2×1 reconstruction of the clean Si(001) surface, reaction GeH4(g) → GeH3* + H* (dissociative adsorption) at the two atoms of one dimer (bare Si and bare Si), in-plane supercell area 2.36 nm² | HSE06-D3(BJ)//r2SCAN+rVV10 (remark: r2SCAN+rVV10 missed its lab check on barriers) | activation barrier relative to the adsorbed state: 0.33 eV | transition-state energy relative to the separated reactants: -0.21 eV | activation energy of the reverse reaction: 2.20 eV
α-cristobalite SiO2(101) surface with a single-silanol density of 4.9 nm⁻², reaction O-Mo(NtBu)2(NMe2)* + H2O + H2O → O-Mo(NtBu)2(OH)* + HNMe2 + H2O (co-reactant's ligand exchange; following O-H* + Mo(NtBu)2(NMe2)2 → O-Mo(NtBu)2(NMe2)* + HNMe2; the grafted Mo is bonded to one O of the surface), in-plane supercell area 1.63 nm² | r2SCAN+rVV10 (remark: this method missed its lab check on barriers) | activation barrier relative to the adsorbed state: 0.04 eV | transition-state energy relative to the separated reactants: -0.77 eV | reverse activation energy from the adsorbed products: 0.72 eV | ΔE‡_overall, largest rise from any state to a subsequent one, desorption step included: 1.70 eV